Simulation summary

crystal  case  functional  (0/-1) level relative to the valence band maximum [eV]  (0/-1) level's depth below the conduction band minimum [eV]
m-hafnium dioxide  $\mathrm{Ti_{Hf}}$ center, net spin 0 μB at charge 0 and 1 μB at charge -1  HSE06  3.74  1.98